Computed values

triclinic Br3Cl3GaLuRb2 in P1, No. 1 was studied in HSE06, where its E_form equals -1.89 eV per atom.
La3AlC in Pm-3m was studied in PET-OMat-S (machine-learned potential), where its E_form equals -0.23 eV per atom.
Within PET-OMAD-S (machine-learned potential), Ga2Al3N5 in R3m is found to have an E_form of -1.13 eV per atom.
monoclinic Ge2Si3Sn3 in Cm, No. 8 was studied in HSE06, where its E_form equals 0.12 eV per atom.
monoclinic LaLiSe4Sr2 in P2/m, No. 10 was studied in HSE06, where its E_form equals -2.06 eV per atom.
Within AM05, rhombohedral Mg3Te7Zn4 in R3m, No. 160 (remark: doubtful: it includes the strain energy of another functional's geometry) is found to have an E_form of -0.56 eV per atom.
tetragonal CaMo2O8Pb in I-4, No. 82 was studied in r2SCAN, where its E_form equals -2.36 eV per atom.
monoclinic As2AuIn in P2/m, No. 10 was studied in r2SCAN+SOC, where its E_form equals -0.10 eV per atom.
V4Au3 in P6/mmm was studied in PET-OMat-S (machine-learned potential), where its E_form equals 0.23 eV per atom.
Within r2SCAN+rVV10, TaVGe in P4/nmm is found to have an E_form of -0.45 eV per atom.
cubic OSc3Ta in Pm-3m, No. 221 was studied in SCAN+rVV10, where its E_form equals -1.16 eV per atom.
Within revTPSS, tetragonal Ga2LaNi2 in I4/mmm, No. 139 (remark: doubtful: it includes the strain energy of another functional's geometry) is found to have an E_form of -0.53 eV per atom.
Within optB88-vdW, tetragonal Cu2Ge4TiW in P4mm, No. 99 (remark: doubtful: it includes the strain energy of another functional's geometry) is found to have an E_form of 0.03 eV per atom.
trigonal C4Mo2SiTa in P3m1, No. 156 was studied in LDA+SOC (remark: doubtful: it includes the strain energy of another functional's geometry), where its E_form equals 0.26 eV per atom.
orthorhombic HRbSn in Ama2, No. 40 was studied in r2SCAN, where its E_form equals -0.25 eV per atom.
Within r2SCAN, orthorhombic CHf3N3Zr in Pmmm, No. 47 is found to have an E_form of -1.76 eV per atom.
Within r2SCAN+SOC, orthorhombic AsMo2P in Pmn21, No. 31 is found to have an E_form of -0.44 eV per atom.
Within revTPSS, triclinic GaInS5Te in P1, No. 1 (remark: doubtful: it includes the strain energy of another functional's geometry) is found to have an E_form of -0.32 eV per atom.
YAlF6 in Fm-3m was studied in HSE06 (remark: doubtful: it includes the strain energy of another functional's geometry), where its E_form equals -4.06 eV per atom.
hexagonal CsLiTe in P-6m2, No. 187 was studied in MACE-MPA-0 (machine-learned potential), where its E_form equals -1.05 eV per atom.
Within PBEsol, B5AlAs2Sb4 in P3m1 is found to have an E_form of 0.32 eV per atom.
tetragonal Au4Bi2GeS in I4/mmm, No. 139 was studied in HSE06, where its E_form equals 0.16 eV per atom.
Within LAK, CaPdCuGe2 in I-4m2 is found to have an E_form of -0.45 eV per atom.
Within PET-OMat-S (machine-learned potential), tetragonal CrTa4 in I4/m, No. 87 is found to have an E_form of 0.01 eV per atom.